crystal  space group  case  method  mean outward shift of the defect site's first shell of neighbours [Å]  largest shift of a host atom [Å]
Zn4S2SeTe  P3m1  neutral Zn-on-Te antisite (site 1 of 2), 48-atom cell  r2SCAN  -0.138  0.291